- bilayer of WSSe (S-W-Se from the bottom) on MoSSe (Se-Mo-S from the bottom) in AbA CbC stacking, sites lettered from the bottom, anions in capitals, strained to a common lattice: HSE06 on r2SCAN+rVV10 geometries (remark: not checked against measurements) calculated band gap 1.38 eV
- layered hexagonal GaN co-doped with 12.5 cat% Ca and 12.5 cat% Hf, held flat, stress-free, one quasi-random Ga36Ca6Hf6N48 cell: r2SCAN+rVV10 (remark: the same calculation in HSE06 missed its lab check) calculated band gap (counting any defect levels) 1.49 eV
- Ca+Si co-substituted rocksalt AlN (cation-site fractions: 16.7% Ca, 16.7% Si), stress-free, one quasi-random Al32Ca8Si8N48 cell: HSE06 on r2SCAN+rVV10 geometries (remark: this method missed its lab check) calculated band gap (counting any defect levels) 4.04 eV
- polar Pca2₁ phase of ZrO2 with 3.12 cat.% Sr and compensating vacancies on 1.56% of O sites, (001) film at -2% biaxial strain, one quasi-random Zr31SrO63 cell: r2SCAN+rVV10 (remark: not checked against measurements) calculated band gap (counting any defect levels) 4.06 eV
- α-PbO2-type TiO2 with 1 Al for Ti and 1 Sb for Ti in 16 formula units, lowest arrangement found, stress-free, space group P1: HSE06 on r2SCAN+rVV10 geometries (remark: not checked against measurements; the α-PbO2-type cell's phonons weren't tested) calculated band gap 4.08 eV
- Gd–Ce co-doped polar o-phase ZrO2 (Pca2_1) with Gd on 6.25% and Ce on 3.12% of cation sites, compensated by vacancies on 1.56% of O sites, stress-free, one quasi-random Zr29Gd2CeO63 cell, uniform polarization reversal through the tetragonal structure: HSE06 on r2SCAN+rVV10 geometries (remark: 4f levels left out) calculated band gap (at the transition state) 3.88 eV
- polar orthorhombic (Pca21) HfO2 with Y on 6.25% of the cation sites, Ti on 3.12% of the cation sites and compensating vacancies on 1.56% of the O sites, stress-free, one quasi-random Hf29Y2TiO63 cell, uniform polarization reversal through the tetragonal structure: HSE06 on r2SCAN+rVV10 geometries (remark: the tetragonal structure is distorted) calculated band gap (at the transition state) 4.55 eV
- Al–Sc co-doped polar o-phase ZrO2 (Pca2_1) with Al on 3.12% and Sc on 3.12% of cation sites, compensated by vacancies on 1.56% of O sites, stress-free, one quasi-random Zr30AlScO63 cell: HSE06 on r2SCAN+rVV10 geometries (remark: not checked against measurements) calculated band gap (counting any defect levels) 5.09 eV